Q: What does DFT-r2SCAN give for CuFO3Sb (space group P-1) (temp. 300 K)?
A: The median speed of the phonons responsible for heat conduction along the easiest heat-flow direction is 2.6 km s⁻¹ and the median phonon scattering time for heat-carrying modes in the direction of best heat conduction is 13 ps.

Task: estimate the r2SCAN+SOC result for electron carriers in BaGaHSn (space group P3m1) (remark: The undoped crystal's own electrons and holes change the coefficient by 10 μV/K or more up to 10¹⁸ per cm³ at 900 K, and the second set's often at heavier doping and lower temperature too. Those values hang on the gap, and on giving electrons and holes the same relaxation time. r2SCAN usually makes a gap too narrow. HSE06 gives these bands a gap of 0.69 eV).
Answer: (PF/τ)_max (300 K) 18 ×10¹⁰ W/(m K² s), (PF/τ)_max (600 K) 49 ×10¹⁰ W/(m K² s) and (PF/τ)_max (900 K) 85 ×10¹⁰ W/(m K² s)

Task: estimate the DFT-r2SCAN result for FePZr (space group Pnma).
Answer: slope of ω(P) for the highest-energy phonon 3.1 cm-1/GPa, mode gamma of the highest-energy phonon 1.30, lowest mode Grüneisen parameter γ_i, excluding modes below 50 cm-1 1.2 and bulk modulus (K) 156 GPa

Task: estimate the r2SCAN+SOC result for HfTiSe4 (space group P2/m) (remark: The undoped crystal's own electrons and holes change the coefficient by 10 μV/K or more up to 10¹⁹ per cm³ at 300 K, up to 10²⁰ at 600 K and up to 10²⁰ at 900 K, and the second set's often at heavier doping and lower temperature too. Those values hang on the overlap, and on giving electrons and holes the same relaxation time. r2SCAN can close a real gap. HSE06 gives these bands a gap of 0.27 eV).
Answer: intrinsic σ/τ at 300 K 4.7 ×10¹⁸ per Ω m s, intrinsic σ/τ at 600 K 9.9 ×10¹⁸ per Ω m s and intrinsic σ/τ at 900 K 17 ×10¹⁸ per Ω m s